{"compound": "Sn2Si4GeC", "space_group": "Pm", "system": "at 6 GPa", "method": "hybrid DFT (HSE06)", "calculated band gap [eV]": 0.00}
{"compound": "Li2IrBr2Cl4", "space_group": "P-1", "system": "(001) in-plane biaxial strain of +1%", "method": "r²SCAN+D3(BJ)", "calculated band gap [eV]": 0.00}
{"compound": "Sc8Sn4TeSe3", "space_group": "R-3m", "method": "DFT (PBEsol)", "calculated band gap [eV]": 0.00}
{"compound": "Hf2FeIr3", "space_group": "Cmmm", "method": "hybrid DFT (HSE06)", "calculated band gap [eV]": 0.00}
{"compound": "cubic lanthanum gallium oxide", "method": "DD-r²SCANH", "calculated band gap [eV]": 5.35, "experiment": "LaGaO3 (orthorhombic perovskite, Pnma): band gap 4.4 eV"}
{"compound": "Hf3PtS2Se6", "space_group": "P2/m", "method": "r²SCAN50", "calculated band gap [eV]": 3.08}
{"compound": "LaRu2Ge", "space_group": "Cmcm", "method": "OFR2", "calculated band gap [eV]": 0.00}
{"compound": "GaAlPAs", "space_group": "Pmm2", "system": "+2.25% equibiaxial strain in (100), other strain components zero", "method": "DD-RSH-CAM", "calculated band gap [eV]": 1.81}
{"compound": "CoCuAuNi2", "space_group": "P4mm", "system": "+0.8% biaxial strain in the (001) plane", "method": "HISS", "calculated band gap [eV]": 0.00}
{"compound": "hexagonal tungsten silicide", "space_group": "P6_222", "system": "under uniaxial strain of +1.6% in the [1-100] direction, other dimensions fixed", "method": "hybrid DFT (HSE06)", "calculated band gap [eV]": 0.38, "experiment": "WSi2 (hexagonal, P6222): band gap 0.4 eV (film, thermal gap from intrinsic region above 800 K, metastable phase, sheet resistivity vs temperature)"}
{"compound": "K5HF4", "space_group": "R-3m", "method": "hybrid DFT (HSE06)", "calculated band gap [eV]": 4.66}
{"compound": "CaTiBr6", "space_group": "R-3", "method": "DFT (PBEsol)", "calculated band gap [eV]": 1.37}
{"compound": "HfZrTi2Pd4Cu4Ga4", "space_group": "I-42m", "system": "at 5 GPa", "method": "DFT (PBEsol)", "calculated band gap [eV]": 0.00}
{"compound": "Na2ZrSeO6", "space_group": "R-3", "system": "-2% biaxial strain in the (0001) plane", "method": "hybrid DFT (HSE06)", "calculated band gap [eV]": 3.97}
{"compound": "CaCu2O3", "space_group": "Cmmm", "method": "rev-vdW-DF2", "calculated band gap [eV]": 0.00}
{"compound": "MgMn2Hg2Te5", "space_group": "Imm2", "method": "DFT (PBEsol)", "calculated band gap [eV]": 0.00}